(100) InGa2P2Sb surface (Imm2), 8.1 Å film | DFT-HSE06 | calculated energy gap 1.40 eV
eta-AuSn4 (Ccce) | DFT-r2SCAN | E_form 0.03 eV/atom [lab value: AuSn4 (η, PtSn4 type, Aea2): formation enthalpy -39.5 kJ/mol]
(11-20) MgLaNi2Ga2 surface (P-3m1), 6.3 Å film | DFT (LDA) | electronic DOS in a window of about ±0.2 eV centered on the Fermi energy 0.832 states/eV per atom
TaTi4C5 (I4/m), (001) surface, 8.7 Å film | DFT-r2SCAN | electronic DOS in a window of about ±0.2 eV centered on the Fermi energy 0.196 states/eV per atom